Simulation summary

WZrS4 in C2, No. 5
functional: MS2
remark: doubtful: it includes the strain energy of another functional's geometry
relative energy vs. I-4 ordering: -77.28 meV per atom

SrCaZrTiO6 in P-421m
functional: PBEsol+U
remark: doubtful: it includes the strain energy of another functional's geometry
relative energy vs. I-4 ordering: 5.498 meV per atom

ZnIn2Se4 in Aem2, No. 39
functional: PBE+D3
remark: doubtful: it includes the strain energy of another functional's geometry
relative energy vs. I-4 ordering: 13.48 meV per atom

ordered ZnS0.25Se0.5Te0.25 in Fmm2, No. 42
functional: Stillinger-Weber (force field)
relative energy vs. I-4 ordering: -4.393 meV per atom

ordered Sc0.25In0.25Al0.5N in Ama2, No. 40
functional: DFT-PBEsol
relative energy vs. I-4 ordering: 24.15 meV per atom

ordered AgIn0.5Ga0.5Te2 in Fmm2, No. 42
functional: DFT (LDA)
relative energy vs. I-4 ordering: 13.45 meV per atom

Ag2CdSiSe4 in Aem2
functional: DFT-PBE
relative energy vs. I-4 ordering: 5.839 meV per atom

CdIn2Te4 in Fmm2
functional: DFT-PBE
relative energy vs. I-4 ordering: 3.275 meV per atom